Calculated properties

| Formula | System | Method | Remark | Binding energy offset of the magnesium 2p3/2 photoemission peak from the substrate's own peak [eV] | Initial-state term of ΔE_B(Mg 2p3/2) relative to the substrate line [eV] | Final-state contribution to the Mg 2p3/2 core-level shift relative to the substrate peak [eV] |
|---|---|---|---|---|---|---|
| pristine MgO (100) facet | surface Mg atom (bonded to 5 O, and to Cl of the adsorbate; 0.1 Å above the adsorbate-free surface's top heavy atom; one of 4 alike) beside intact adsorbed TiCl4, coverage 0.71 per nm² | r2SCAN ΔSCF on r2SCAN+rVV10 geometries | its lab check passed, but had no case like this; a bond of the surface opens | 0.89 | 0.76 | 0.13 |